DFT results

[N12] Bi2K2Rb2Zn (R-3m) (remark: without LO-TO splitting): highest phonon wavenumber at q = 0 (without LO–TO splitting) = 236 cm⁻¹
[PET-OMat-S (machine-learned potential)] F6NiRh (P312) (remark: without LO-TO splitting): highest phonon wavenumber at q = 0 (without LO–TO splitting) = 576 cm⁻¹
[r²SCAN+D3(BJ)] C8H4N2S2 (P2_1/c), at 6 GPa (remark: without LO-TO splitting): highest phonon wavenumber at q = 0 (without LO–TO splitting) = 3263 cm⁻¹
[BLYP] PuSe (Pm-3m) (remark: without LO-TO splitting): highest phonon wavenumber at q = 0 (without LO–TO splitting) = 82 cm⁻¹
[MACE-MPA-0 (machine-learned potential)] NiPt7 (Fm-3m) (remark: without LO-TO splitting): highest phonon wavenumber at q = 0 (without LO–TO splitting) = 198 cm⁻¹
[MACE-MPA-0 (machine-learned potential)] HfNb2O8Ti (P2/m) (remark: without LO-TO splitting): highest phonon wavenumber at q = 0 (without LO–TO splitting) = 666 cm⁻¹
[PBEsol] PdRu8 (I4/mmm) (remark: without LO-TO splitting): highest phonon wavenumber at q = 0 (without LO–TO splitting) = 250 cm⁻¹
[PBEsol] Ni7Pt2 (P-62m) (remark: without LO-TO splitting): highest phonon wavenumber at q = 0 (without LO–TO splitting) = 288 cm⁻¹